Computed values

cubic AgBGe₄N₄ in #215; HSE06; electron band mass: 0.56 m₀
trigonal Ba₃Ta₂CrO₉ in #164, ε_[0001] = +1%, uniaxial; PBEsol; calculated energy band gap: 0.0 eV
MoCu3Te4 in P-43m; BLYP (remark: doubtful: it includes the strain energy of another functional's geometry); heat of formation: 0.1 eV per atom
monoclinic ordered Cd₀.₈Zn₀.₂S₀.₂Te₀.₂Se₀.₆ in #5, ε_[010] = +0.8%, uniaxial; PBEsol; calculated direct gap E_g,dir: 0.521 eV